Relaxed structures from a DFT study of the etch step *OH + *OH → *O + H2O(g) (H2O forming from OH and a neighbouring OH; once the site has reacted with 2 HCl) on bare β-Ga2O3(010)

They can include metastable forms, forms that only their symmetry keeps from distorting, and reference structures, such as a clean host or a free molecule. Many lattices were held, and may come from another functional. Learned potentials proposed many of the starting structures, and made any amorphous part.

A slab (1 Cl, 48 Ga, 1 H and 72 O atoms), relaxed in r2SCAN+rVV10 with the first 40 atoms held:
122
Lattice="11.595 0 0 -2.9132 11.8541 0 0 0 22.5" pbc="T T F"
O 1.456 0.069 6.014
O 7.253 0.069 6.014
O 1.499 3.641 6.036
O 7.296 3.641 6.036
O 4.134 3.983 6
O 9.931 3.983 6
O -1.263 7.878 6
O 4.535 7.878 6
O 1.372 8.219 6.035
O 7.17 8.219 6.035
O 1.416 11.791 6.014
O 7.213 11.791 6.014
Ga 1.415 1.8 6.404
Ga 7.213 1.8 6.404
Ga -0.049 4.481 6.366
Ga 5.748 4.481 6.366
Ga 2.92 7.38 6.366
Ga 8.718 7.38 6.366
Ga 1.456 10.06 6.404
Ga 7.253 10.06 6.404
Ga 4.34 0.983 7.488
Ga 10.137 0.983 7.488
Ga 3.006 4.064 7.471
Ga 8.803 4.064 7.471
Ga -0.135 7.796 7.471
Ga 5.663 7.796 7.471
Ga -1.469 10.877 7.488
Ga 4.329 10.877 7.488
O 0.099 5.854 7.574
O 5.896 5.854 7.574
O 2.772 6.006 7.574
O 8.57 6.006 7.574
O 0.068 2.008 7.723
O 5.866 2.008 7.723
O 2.818 2.07 7.684
O 8.616 2.07 7.684
O 0.053 9.79 7.684
O 5.85 9.79 7.684
O 2.803 9.852 7.723
O 8.6 9.852 7.723
O 1.49 0.012 9.089
O 4.29 0.009 9.101
O 10.101 0.03 9.124
O 7.377 3.875 9.112
O 4.197 4.045 9.052
O 10.001 4.071 9.055
O -1.307 7.793 9.059
O 4.479 7.786 9.058
O 1.332 7.988 9.15
O 7.097 7.981 9.11
O 4.378 11.834 9.127
Ga 1.307 1.906 9.242
O 1.561 3.871 9.154
Ga 0.012 4.942 9.208
Ga 5.819 4.903 9.187
Ga 2.87 6.923 9.211
Ga 8.66 6.957 9.191
Ga 7.327 9.969 9.247
Ga 7.135 1.888 9.25
Ga 1.568 9.959 9.28
Ga 3.033 3.995 10.543
Ga 8.807 4.037 10.543
Ga 5.675 7.822 10.545
Ga 4.334 0.985 10.635
Ga -0.126 7.88 10.554
O 0.098 9.806 10.642
Ga -1.452 10.831 10.586
Ga 10.101 1.021 10.676
O 5.933 1.882 10.748
O 2.761 2.039 10.706
O 8.562 2.07 10.672
O 2.815 5.885 10.721
O 5.822 5.902 10.702
O 0.074 5.974 10.718
O 8.661 5.952 10.707
O 5.914 9.8 10.676
O 8.536 9.959 10.733
Ga 4.379 10.868 10.7
O 0.138 1.862 10.767
O 2.74 10.044 10.801
O 10.073 3.981 12.04
O 4.414 7.87 12.034
O 4.237 3.889 12.102
O 7.308 3.903 12.089
O 7.172 7.95 12.082
O -1.346 7.979 12.123
O 1.44 3.806 12.21
O 1.444 8.041 12.18
O -1.358 11.767 12.226
O 7.401 0.006 12.294
O 10.076 0.03 12.263
O 4.229 0.071 12.277
Ga 1.325 1.828 12.277
Ga 7.106 1.931 12.345
Ga 5.771 4.945 12.317
Ga -0.016 4.994 12.31
Ga 2.905 6.871 12.322
Ga 8.715 6.923 12.319
Ga 7.354 9.928 12.332
Ga 1.741 10.008 12.478
Ga 2.89 4.115 13.41
Ga 8.74 4.168 13.361
Ga 0.03 7.741 13.424
Ga 5.738 7.705 13.368
Ga -1.449 10.321 13.381
Ga 4.349 1.46 13.468
O 8.619 2.362 13.694
O 5.878 9.515 13.664
Ga 9.867 1.049 13.765
O 0.028 1.711 13.845
O 5.943 2.044 13.817
O 2.739 2.252 13.816
O 2.867 5.843 13.82
O 8.702 5.89 13.807
O 0.027 6.003 13.817
O 5.784 5.977 13.804
O 0.136 9.584 13.817
O 8.522 9.878 13.8
Ga 4.481 10.694 13.76
O 2.849 10.054 13.948
H 0.422 2.04 14.66
Cl 5.839 11.827 15.42

A slab (1 Cl, 48 Ga, 1 H and 72 O atoms), relaxed in r2SCAN+rVV10 with the first 40 atoms held:
122
Lattice="11.595 0 0 -2.9132 11.8541 0 0 0 22.5" pbc="T T F"
O 1.456 0.069 6.014
O 7.253 0.069 6.014
O 1.499 3.641 6.036
O 7.296 3.641 6.036
O 4.134 3.983 6
O 9.931 3.983 6
O -1.263 7.878 6
O 4.535 7.878 6
O 1.372 8.219 6.035
O 7.17 8.219 6.035
O 1.416 11.791 6.014
O 7.213 11.791 6.014
Ga 1.415 1.8 6.404
Ga 7.213 1.8 6.404
Ga -0.049 4.481 6.366
Ga 5.748 4.481 6.366
Ga 2.92 7.38 6.366
Ga 8.718 7.38 6.366
Ga 1.456 10.06 6.404
Ga 7.253 10.06 6.404
Ga 4.34 0.983 7.488
Ga 10.137 0.983 7.488
Ga 3.006 4.064 7.471
Ga 8.803 4.064 7.471
Ga -0.135 7.796 7.471
Ga 5.663 7.796 7.471
Ga -1.469 10.877 7.488
Ga 4.329 10.877 7.488
O 0.099 5.854 7.574
O 5.896 5.854 7.574
O 2.772 6.006 7.574
O 8.57 6.006 7.574
O 0.068 2.008 7.723
O 5.866 2.008 7.723
O 2.818 2.07 7.684
O 8.616 2.07 7.684
O 0.053 9.79 7.684
O 5.85 9.79 7.684
O 2.803 9.852 7.723
O 8.6 9.852 7.723
O 4.2 4.072 9.05
O 4.294 0.027 9.123
O 7.285 0.01 9.097
O 1.58 3.879 9.109
O 7.344 3.874 9.147
O 9.978 4.068 9.073
O -1.316 7.767 9.066
O 4.496 7.802 9.057
O 1.302 7.979 9.118
O -1.424 11.838 9.125
O 7.186 11.841 9.067
Ga 1.35 1.894 9.224
Ga 0.013 4.904 9.191
Ga 5.806 4.944 9.205
Ga 8.672 6.897 9.224
Ga 2.87 6.964 9.186
O 7.14 7.982 9.164
Ga 7.113 1.902 9.273
Ga 7.361 9.946 9.277
Ga 1.536 9.969 9.256
Ga 3.014 4.057 10.53
Ga 10.152 0.993 10.559
O 8.612 2.058 10.633
Ga 8.779 3.967 10.558
Ga -0.117 7.817 10.552
Ga 5.671 7.896 10.56
Ga 4.347 10.878 10.63
Ga 4.324 0.982 10.695
O 0.154 1.913 10.736
O 2.784 2.063 10.664
O -0.011 5.877 10.729
O 2.845 5.958 10.699
O 5.874 5.983 10.705
O 0.108 9.792 10.665
O 5.893 9.837 10.657
Ga -1.423 10.853 10.689
O 5.935 1.853 10.792
O 8.642 5.863 10.755
O 2.738 9.994 10.751
O 8.514 10.075 10.805
O 4.266 3.992 12.027
O -1.379 7.885 12.037
O 1.512 3.898 12.075
O 1.376 7.946 12.083
O 4.446 7.954 12.103
Ga 1.456 1.914 12.215
O 7.227 3.833 12.169
O 7.225 8.078 12.162
O 1.56 0.001 12.28
O 4.214 0.008 12.285
O 10.081 0.215 12.261
O 10.049 3.729 12.252
Ga -0.036 4.916 12.333
Ga 5.76 5.024 12.305
Ga 2.916 6.914 12.32
Ga 8.682 6.923 12.318
O 4.452 11.841 12.263
Ga 1.575 9.93 12.357
Ga 6.861 1.869 12.501
Ga 7.508 10.088 12.479
Ga 10.021 1.819 13.156
Ga 2.952 4.148 13.363
Ga -0.057 7.69 13.369
Ga 5.812 7.788 13.409
Ga 8.552 4.177 13.486
Ga 4.346 10.449 13.461
O 2.767 2.334 13.668
O 0.101 9.495 13.684
Ga -1.299 10.666 13.741
Ga 4.15 1.104 13.797
O 0.136 2.119 13.76
O 2.904 5.871 13.805
O 8.698 5.901 13.817
O -0.012 5.959 13.806
O 5.851 6.043 13.801
O 5.928 9.639 13.783
O 2.754 9.86 13.812
O 8.478 2.355 13.921
O 8.65 10.056 13.918
O 5.752 1.844 13.957
H 0.486 1.697 14.555
Cl 2.81 0.013 15.391

A slab (1 Cl, 48 Ga, 1 H and 72 O atoms), relaxed in r2SCAN+rVV10 with the first 40 atoms held:
122
Lattice="11.595 0 0 -2.9132 11.8541 0 0 0 22.5" pbc="T T F"
O 1.456 0.069 6.014
O 7.253 0.069 6.014
O 1.499 3.641 6.036
O 7.296 3.641 6.036
O 4.134 3.983 6
O 9.931 3.983 6
O -1.263 7.878 6
O 4.535 7.878 6
O 1.372 8.219 6.035
O 7.17 8.219 6.035
O 1.416 11.791 6.014
O 7.213 11.791 6.014
Ga 1.415 1.8 6.404
Ga 7.213 1.8 6.404
Ga -0.049 4.481 6.366
Ga 5.748 4.481 6.366
Ga 2.92 7.38 6.366
Ga 8.718 7.38 6.366
Ga 1.456 10.06 6.404
Ga 7.253 10.06 6.404
Ga 4.34 0.983 7.488
Ga 10.137 0.983 7.488
Ga 3.006 4.064 7.471
Ga 8.803 4.064 7.471
Ga -0.135 7.796 7.471
Ga 5.663 7.796 7.471
Ga -1.469 10.877 7.488
Ga 4.329 10.877 7.488
O 0.099 5.854 7.574
O 5.896 5.854 7.574
O 2.772 6.006 7.574
O 8.57 6.006 7.574
O 0.068 2.008 7.723
O 5.866 2.008 7.723
O 2.818 2.07 7.684
O 8.616 2.07 7.684
O 0.053 9.79 7.684
O 5.85 9.79 7.684
O 2.803 9.852 7.723
O 8.6 9.852 7.723
O 1.491 0.002 9.105
O 4.286 0.037 9.123
O 7.271 0.03 9.068
O 10.094 0.002 9.099
O 1.593 3.891 9.147
O 4.193 4.093 9.114
O 9.98 4.071 9.057
O -1.321 7.754 9.057
O 4.499 7.766 9.076
O 1.292 7.958 9.092
Ga 1.338 1.915 9.213
O 7.342 3.895 9.167
Ga 0.018 4.897 9.191
Ga 5.803 4.976 9.242
Ga 2.859 6.947 9.19
Ga 8.662 6.9 9.215
O 7.128 7.967 9.152
Ga 1.521 9.967 9.214
Ga 7.089 1.929 9.273
Ga 7.361 9.953 9.28
Ga -0.135 7.78 10.536
Ga 4.338 10.819 10.532
Ga 10.074 0.987 10.629
Ga 8.832 3.98 10.569
Ga 3.035 4.06 10.643
Ga 5.69 7.895 10.566
O 0.094 9.757 10.612
O 5.888 9.795 10.588
Ga -1.423 10.843 10.642
Ga 4.291 1.042 10.681
O 0.062 1.96 10.655
O 2.735 2.103 10.713
O 8.546 2.055 10.683
O 0.078 5.87 10.728
O 8.594 5.876 10.733
O 2.891 5.983 10.741
O 2.758 9.881 10.674
O 5.91 1.891 10.778
O 5.819 5.984 10.8
O 8.551 10.002 10.785
O -1.375 7.848 12.035
Ga 1.219 1.911 12.147
O 10.072 3.897 12.12
O 1.364 7.979 12.063
O 1.29 11.784 12.125
O 1.583 0.041 12.156
O 4.193 3.999 12.23
O 7.281 8.082 12.23
O 4.435 8.202 12.221
Ga 1.474 9.901 12.171
O 4.478 11.721 12.156
O 10.086 0.072 12.27
O 7.242 3.774 12.258
O 1.576 3.86 12.297
Ga 8.708 6.846 12.339
Ga 2.952 7.032 12.285
Ga 6.988 1.798 12.413
Ga 0.003 4.948 12.368
Ga 5.781 4.944 12.395
Ga 7.682 10.04 12.531
Ga 4.401 10.243 13.273
Ga -0.068 7.748 13.389
Ga 10.253 1.428 13.513
Ga 8.711 4.064 13.452
Ga 5.877 7.778 13.479
Ga 2.944 4.394 13.606
O 0.116 9.565 13.633
O 0.333 1.894 13.789
O 8.65 5.809 13.821
O -0.006 6.018 13.826
O 5.782 6.047 13.832
O 2.875 6.16 13.828
O 2.668 10.3 13.79
Ga -1.159 10.91 13.752
Ga 4.803 0.231 13.865
O 5.878 1.637 13.874
O 8.683 2.237 13.863
O 5.969 9.605 13.906
O 8.803 10.202 13.967
O 3.067 0.141 14.709
H 2.787 1.036 14.991
Cl 3.012 3.174 15.37

A slab (2 Cl, 48 Ga, 2 H and 72 O atoms), relaxed in r2SCAN+rVV10 with the first 40 atoms held:
124
Lattice="11.595 0 0 -2.9132 11.8541 0 0 0 22.5" pbc="T T F"
O 1.456 0.069 6.014
O 7.253 0.069 6.014
O 1.499 3.641 6.036
O 7.296 3.641 6.036
O 4.134 3.983 6
O 9.931 3.983 6
O -1.263 7.878 6
O 4.535 7.878 6
O 1.372 8.219 6.035
O 7.17 8.219 6.035
O 1.416 11.791 6.014
O 7.213 11.791 6.014
Ga 1.415 1.8 6.404
Ga 7.213 1.8 6.404
Ga -0.049 4.481 6.366
Ga 5.748 4.481 6.366
Ga 2.92 7.38 6.366
Ga 8.718 7.38 6.366
Ga 1.456 10.06 6.404
Ga 7.253 10.06 6.404
Ga 4.34 0.983 7.488
Ga 10.137 0.983 7.488
Ga 3.006 4.064 7.471
Ga 8.803 4.064 7.471
Ga -0.135 7.796 7.471
Ga 5.663 7.796 7.471
Ga -1.469 10.877 7.488
Ga 4.329 10.877 7.488
O 0.099 5.854 7.574
O 5.896 5.854 7.574
O 2.772 6.006 7.574
O 8.57 6.006 7.574
O 0.068 2.008 7.723
O 5.866 2.008 7.723
O 2.818 2.07 7.684
O 8.616 2.07 7.684
O 0.053 9.79 7.684
O 5.85 9.79 7.684
O 2.803 9.852 7.723
O 8.6 9.852 7.723
O 9.985 4.069 9.049
O -1.331 7.775 9.043
O 4.466 7.783 9.035
O 1.493 0.011 9.095
O 4.282 0.042 9.142
O 10.092 0.025 9.121
O 7.362 3.881 9.134
O 4.196 4.071 9.089
O 1.292 7.977 9.102
O 7.105 7.984 9.128
O 4.345 11.834 9.139
Ga 1.328 1.913 9.229
O 1.58 3.873 9.158
Ga 0.015 4.896 9.194
Ga 5.816 4.937 9.215
Ga 2.849 6.937 9.182
Ga 8.642 6.927 9.2
Ga 1.546 9.979 9.188
Ga 7.108 1.893 9.268
Ga 7.325 9.975 9.276
Ga -0.151 7.777 10.511
Ga 5.65 7.883 10.518
Ga 3.049 4.024 10.617
Ga 8.82 4.013 10.552
O 0.068 9.788 10.593
O 5.886 9.801 10.607
Ga -1.464 10.877 10.632
Ga 4.307 1.048 10.704
Ga 10.052 0.978 10.689
O 0.057 1.92 10.681
O 2.746 2.092 10.725
O 8.539 2.063 10.685
O 0.094 5.892 10.719
O 2.835 5.928 10.699
O 8.629 5.923 10.718
O 5.83 5.967 10.732
O 2.743 9.915 10.697
Ga 4.351 10.821 10.694
O 5.913 1.919 10.766
O 8.541 10.01 10.772
O -1.342 7.901 12.045
O 1.385 7.998 12.045
O 4.45 8.016 12.045
Ga 1.371 9.917 12.03
O 7.273 3.893 12.149
O 10.092 3.973 12.059
O 1.668 0.062 12.154
Ga 1.119 1.909 12.22
O 4.181 4.029 12.212
Ga 2.947 6.979 12.23
O 7.288 8.069 12.204
O 1.434 11.774 12.206
O 10.047 0.025 12.318
Ga 8.727 6.884 12.333
O 4.409 11.821 12.3
Ga 7.034 1.941 12.38
O 1.544 3.824 12.357
Ga 0.017 4.978 12.366
Ga 5.771 4.988 12.352
Ga 7.666 9.987 12.519
Ga 8.746 4.134 13.383
Ga -0.022 7.774 13.374
Ga 5.787 7.784 13.364
Ga 2.947 4.399 13.6
Ga 10.146 1.252 13.746
O 8.642 2.319 13.677
O 0.278 9.615 13.66
Ga -1.115 10.907 13.729
O 0.246 1.796 13.85
O 5.822 1.92 13.798
O 8.695 5.856 13.822
O 0.014 6.051 13.828
O 5.782 6.061 13.809
O 2.843 6.167 13.81
O 5.977 9.569 13.796
Ga 4.758 0.526 13.905
O 8.894 10.108 13.898
Ga 4.842 10.972 13.865
O 3.013 10.848 14.446
O 3.045 0.218 14.716
H 2.678 1.072 15.028
H 2.764 10.321 15.215
Cl 3.024 3.204 15.392
Cl 9.035 0.111 15.487

A slab (2 Cl, 48 Ga, 2 H and 72 O atoms), relaxed in r2SCAN+rVV10 with the first 40 atoms held:
124
Lattice="11.595 0 0 -2.9132 11.8541 0 0 0 22.5" pbc="T T F"
O 1.456 0.069 6.014
O 7.253 0.069 6.014
O 1.499 3.641 6.036
O 7.296 3.641 6.036
O 4.134 3.983 6
O 9.931 3.983 6
O -1.263 7.878 6
O 4.535 7.878 6
O 1.372 8.219 6.035
O 7.17 8.219 6.035
O 1.416 11.791 6.014
O 7.213 11.791 6.014
Ga 1.415 1.8 6.404
Ga 7.213 1.8 6.404
Ga -0.049 4.481 6.366
Ga 5.748 4.481 6.366
Ga 2.92 7.38 6.366
Ga 8.718 7.38 6.366
Ga 1.456 10.06 6.404
Ga 7.253 10.06 6.404
Ga 4.34 0.983 7.488
Ga 10.137 0.983 7.488
Ga 3.006 4.064 7.471
Ga 8.803 4.064 7.471
Ga -0.135 7.796 7.471
Ga 5.663 7.796 7.471
Ga -1.469 10.877 7.488
Ga 4.329 10.877 7.488
O 0.099 5.854 7.574
O 5.896 5.854 7.574
O 2.772 6.006 7.574
O 8.57 6.006 7.574
O 0.068 2.008 7.723
O 5.866 2.008 7.723
O 2.818 2.07 7.684
O 8.616 2.07 7.684
O 0.053 9.79 7.684
O 5.85 9.79 7.684
O 2.803 9.852 7.723
O 8.6 9.852 7.723
O -1.334 7.766 9.047
O 4.447 7.789 9.018
O 1.503 0.032 9.071
O 4.283 0.043 9.147
O 10.108 0.014 9.112
O 7.355 3.875 9.144
O 4.191 4.068 9.087
O 9.956 4.102 9.073
O 1.285 7.984 9.106
O 7.095 7.974 9.135
Ga 1.336 1.931 9.223
O 1.569 3.886 9.157
Ga -0.001 4.909 9.205
Ga 5.81 4.934 9.209
Ga 2.833 6.937 9.178
Ga 8.639 6.919 9.216
Ga 1.563 9.979 9.194
O 4.36 11.818 9.155
Ga 7.115 1.88 9.273
Ga 7.316 9.963 9.252
Ga -0.176 7.789 10.53
Ga 5.609 7.879 10.506
Ga 3.039 4.031 10.614
Ga 8.784 4.034 10.583
O 0.085 9.791 10.596
O 5.906 9.785 10.601
Ga -1.413 10.901 10.592
Ga 10.061 0.979 10.668
Ga 4.312 1.052 10.714
O 0.057 1.928 10.666
O 8.545 2.042 10.691
O 2.745 2.094 10.717
O 0.082 5.909 10.73
O 2.823 5.934 10.696
O 5.835 5.969 10.72
O 2.75 9.933 10.714
O 8.627 9.947 10.685
Ga 4.375 10.817 10.731
O 5.942 1.871 10.782
O 8.594 5.973 10.775
O 4.462 8.006 12.019
Ga 1.376 9.942 12.043
O 1.644 0.06 12.131
O 7.306 3.874 12.119
O 10.097 3.974 12.057
O -1.378 7.923 12.08
O 1.373 8.019 12.051
Ga 1.105 1.924 12.213
O 4.18 4.018 12.185
Ga 2.938 7.001 12.218
O 1.415 11.8 12.232
Ga 5.786 4.954 12.322
O 7.173 11.812 12.262
Ga 7.07 1.896 12.398
O 1.54 3.833 12.36
Ga 0.008 4.992 12.378
Ga 8.664 6.923 12.417
Ga 7.894 10.016 12.411
O 4.429 11.728 12.395
O 7.26 8.212 12.468
Ga 8.757 4.104 13.389
Ga -0.031 7.798 13.387
Ga 5.656 7.755 13.497
Ga 2.968 4.413 13.586
Ga 10.134 1.161 13.73
O 5.798 1.995 13.75
O 8.652 2.274 13.653
O 0.285 9.643 13.675
Ga -1.087 10.958 13.739
O 0.221 1.767 13.824
O 5.84 6.003 13.769
O 0.043 6.074 13.833
O 2.884 6.181 13.794
Ga 4.718 0.62 13.928
O 8.726 5.823 13.851
O 8.916 10.165 13.921
Ga 4.679 10.805 13.986
O 5.205 9.187 14.466
O 2.887 11.039 14.628
O 2.991 0.301 14.712
H 2.592 1.143 15.018
H 2.531 10.369 15.224
Cl 3.033 3.241 15.392
Cl 6.224 11.818 15.406

A slab (2 Cl, 48 Ga, 2 H and 72 O atoms), relaxed in r2SCAN+rVV10 with the first 40 atoms held:
124
Lattice="11.595 0 0 -2.9132 11.8541 0 0 0 22.5" pbc="T T F"
O 1.456 0.069 6.014
O 7.253 0.069 6.014
O 1.499 3.641 6.036
O 7.296 3.641 6.036
O 4.134 3.983 6
O 9.931 3.983 6
O -1.263 7.878 6
O 4.535 7.878 6
O 1.372 8.219 6.035
O 7.17 8.219 6.035
O 1.416 11.791 6.014
O 7.213 11.791 6.014
Ga 1.415 1.8 6.404
Ga 7.213 1.8 6.404
Ga -0.049 4.481 6.366
Ga 5.748 4.481 6.366
Ga 2.92 7.38 6.366
Ga 8.718 7.38 6.366
Ga 1.456 10.06 6.404
Ga 7.253 10.06 6.404
Ga 4.34 0.983 7.488
Ga 10.137 0.983 7.488
Ga 3.006 4.064 7.471
Ga 8.803 4.064 7.471
Ga -0.135 7.796 7.471
Ga 5.663 7.796 7.471
Ga -1.469 10.877 7.488
Ga 4.329 10.877 7.488
O 0.099 5.854 7.574
O 5.896 5.854 7.574
O 2.772 6.006 7.574
O 8.57 6.006 7.574
O 0.068 2.008 7.723
O 5.866 2.008 7.723
O 2.818 2.07 7.684
O 8.616 2.07 7.684
O 0.053 9.79 7.684
O 5.85 9.79 7.684
O 2.803 9.852 7.723
O 8.6 9.852 7.723
O 1.486 0.003 9.093
O 10.085 0.009 9.107
O 7.376 3.876 9.102
O 4.194 4.057 9.055
O 9.996 4.07 9.051
O -1.298 7.801 9.064
O 4.479 7.784 9.055
O 1.324 7.999 9.147
O 7.103 7.98 9.109
O 4.37 11.833 9.124
O 4.288 0.044 9.153
Ga 1.327 1.904 9.242
Ga 7.107 1.892 9.245
O 1.56 3.873 9.162
Ga 0.009 4.93 9.212
Ga 5.821 4.908 9.191
Ga 2.865 6.926 9.201
Ga 8.669 6.958 9.185
Ga 7.332 9.961 9.246
Ga 1.561 9.989 9.251
Ga 8.809 4.037 10.541
Ga 5.685 7.818 10.536
Ga 3.038 3.986 10.557
Ga -0.115 7.849 10.555
Ga -1.448 10.846 10.605
Ga 4.308 1.038 10.731
Ga 10.043 0.974 10.663
O 0.055 1.88 10.693
O 5.919 1.913 10.735
O 2.73 2.058 10.703
O 8.535 2.056 10.669
O 0.094 5.939 10.737
O 2.804 5.894 10.711
O 5.817 5.9 10.713
O 8.668 5.948 10.689
O 0.121 9.828 10.69
O 5.916 9.794 10.665
O 8.547 9.966 10.735
Ga 4.372 10.842 10.676
O 2.74 10.005 10.77
O 7.356 3.928 12.049
O 10.099 3.975 12.032
O 4.425 7.918 12.02
O 4.183 3.951 12.127
O -1.351 7.942 12.085
O 7.188 7.943 12.083
O 1.401 8.046 12.139
O -1.332 11.835 12.213
Ga 1.001 1.843 12.299
Ga 7.129 1.95 12.297
Ga 5.785 4.895 12.318
Ga 2.904 6.935 12.266
Ga 8.719 6.891 12.308
Ga 7.396 9.914 12.341
Ga 1.578 10.005 12.302
O 4.398 11.831 12.275
O 7.089 11.85 12.259
O 4.265 0.074 12.364
O 1.478 3.748 12.355
Ga 0.012 4.972 12.352
Ga 5.746 7.664 13.349
Ga 8.769 4.142 13.366
Ga -0.015 7.747 13.406
Ga 2.939 4.283 13.477
Ga -1.433 10.477 13.46
O 5.934 2.216 13.677
O 8.635 2.334 13.658
O 5.91 9.468 13.686
Ga 4.605 10.715 13.725
Ga 10.007 1.131 13.75
O 5.768 5.944 13.797
O 8.701 5.868 13.802
O 0.024 6.02 13.832
O 2.842 6.019 13.815
O 0.134 9.606 13.76
O 8.568 9.884 13.804
O 2.897 9.964 13.85
Ga 4.653 1.051 13.911
O 0.088 1.725 13.89
H 2.381 10.397 14.587
Cl 2.979 2.539 14.869
O 1.594 11.697 15.274
Cl 8.624 0.003 15.377
H 4.713 0.228 16.133

A slab (2 Cl, 48 Ga, 2 H and 72 O atoms), relaxed in r2SCAN+rVV10 with the first 40 atoms held:
124
Lattice="11.595 0 0 -2.9132 11.8541 0 0 0 22.5" pbc="T T F"
O 1.456 0.069 6.014
O 7.253 0.069 6.014
O 1.499 3.641 6.036
O 7.296 3.641 6.036
O 4.134 3.983 6
O 9.931 3.983 6
O -1.263 7.878 6
O 4.535 7.878 6
O 1.372 8.219 6.035
O 7.17 8.219 6.035
O 1.416 11.791 6.014
O 7.213 11.791 6.014
Ga 1.415 1.8 6.404
Ga 7.213 1.8 6.404
Ga -0.049 4.481 6.366
Ga 5.748 4.481 6.366
Ga 2.92 7.38 6.366
Ga 8.718 7.38 6.366
Ga 1.456 10.06 6.404
Ga 7.253 10.06 6.404
Ga 4.34 0.983 7.488
Ga 10.137 0.983 7.488
Ga 3.006 4.064 7.471
Ga 8.803 4.064 7.471
Ga -0.135 7.796 7.471
Ga 5.663 7.796 7.471
Ga -1.469 10.877 7.488
Ga 4.329 10.877 7.488
O 0.099 5.854 7.574
O 5.896 5.854 7.574
O 2.772 6.006 7.574
O 8.57 6.006 7.574
O 0.068 2.008 7.723
O 5.866 2.008 7.723
O 2.818 2.07 7.684
O 8.616 2.07 7.684
O 0.053 9.79 7.684
O 5.85 9.79 7.684
O 2.803 9.852 7.723
O 8.6 9.852 7.723
O 1.488 0.01 9.092
O 4.291 0.038 9.135
O 10.088 0.016 9.113
O 7.371 3.882 9.114
O 4.184 4.054 9.082
O 9.994 4.083 9.051
O -1.313 7.784 9.056
O 4.48 7.784 9.054
O 1.315 7.985 9.138
O 7.101 7.977 9.109
O 4.367 11.839 9.121
Ga 1.32 1.917 9.24
O 1.563 3.88 9.167
Ga 0.014 4.933 9.214
Ga 5.81 4.908 9.197
Ga 2.865 6.928 9.195
Ga 8.655 6.942 9.191
Ga 1.56 9.978 9.243
Ga 7.339 9.964 9.246
Ga 7.103 1.898 9.257
Ga 8.817 4.035 10.545
Ga -0.142 7.835 10.543
Ga 5.688 7.828 10.535
Ga 3.035 3.995 10.608
Ga -1.442 10.839 10.594
Ga 10.044 0.988 10.667
Ga 4.297 1.059 10.686
O 0.05 1.914 10.691
O 2.717 2.071 10.712
O 8.537 2.077 10.671
O 0.1 5.934 10.747
O 2.808 5.901 10.708
O 5.809 5.906 10.72
O 8.645 5.941 10.705
O 0.111 9.793 10.66
O 5.932 9.799 10.664
O 2.769 9.949 10.74
O 8.555 9.953 10.728
Ga 4.378 10.833 10.664
O 5.911 1.925 10.752
O 10.094 3.988 12.041
O 4.43 7.946 12.016
O 7.308 3.908 12.116
O -1.349 7.934 12.087
O 7.183 7.957 12.096
O 4.166 3.969 12.208
Ga 2.917 6.948 12.245
O 1.409 8.057 12.165
O -1.364 11.831 12.192
O 1.265 11.834 12.196
O 4.459 11.845 12.236
O 10.039 0.015 12.262
Ga 1.029 1.854 12.279
Ga 7.119 1.953 12.335
Ga 5.762 4.929 12.334
Ga 8.713 6.9 12.319
Ga 7.397 9.931 12.335
Ga 1.578 9.963 12.255
O 1.512 3.762 12.4
Ga 0.024 4.965 12.369
Ga 8.768 4.15 13.38
Ga -0.019 7.747 13.42
Ga 5.737 7.687 13.359
Ga -1.436 10.492 13.451
Ga 2.94 4.346 13.589
O 8.654 2.34 13.667
O 5.881 9.486 13.702
Ga 4.611 10.762 13.747
Ga 5.037 0.415 13.762
Ga 10.052 1.152 13.758
O 5.91 1.929 13.761
O 8.689 5.877 13.812
O 0.008 6.02 13.843
O 5.761 5.972 13.816
O 2.833 6.108 13.812
O 0.119 9.603 13.785
O 8.567 9.883 13.799
O 0.144 1.736 13.89
O 2.787 10.505 13.936
O 3.497 0.382 15.021
H 3.246 1.32 15.284
Cl 8.758 0.013 15.383
Cl 2.95 3.236 15.462
H 0.709 11.696 15.813
